- Ag2GeTeS2 (Cmc21, orthorhombic): r2SCAN+rVV10 incompressibility 55 GPa
- MgY3N (Pm-3m, cubic): r2SCAN incompressibility 75 GPa
- In2TeO6 (P321, trigonal): r2SCAN incompressibility 165 GPa
- InV2C (P63/mmc, hexagonal): r2SCAN incompressibility 166 GPa
- Nb3Au2 (I4/mmm): r2SCAN incompressibility 187 GPa
- V5Mg8O16 (C2/m, monoclinic): r2SCAN incompressibility 154 GPa
- GaNi2Dy6 (Immm, orthorhombic): r2SCAN incompressibility 62 GPa
- CoBaCsF6 (F-43m, cubic): r2SCAN+U incompressibility 42 GPa
- Sc4BS3 (R-3m, rhombohedral): LDA incompressibility 115 GPa
- Cd2MgSe2S (Cmc21, orthorhombic): r2SCAN+rVV10 incompressibility 56 GPa
- AlRb3O3 (C2/m, monoclinic): r2SCAN incompressibility 42 GPa
- Rh13Pt3 (Amm2): PBEsol incompressibility 295 GPa
- Ba2IrGa (R3m): r2SCAN+rVV10 incompressibility 21 GPa
- LaOsSi3 (I4mm): r2SCAN incompressibility 123 GPa
- Cu2SrGeS4 (P3221, trigonal): r2SCAN+rVV10 incompressibility 68 GPa
- Mg2NaF5 (Cmcm, orthorhombic): r2SCAN incompressibility 71 GPa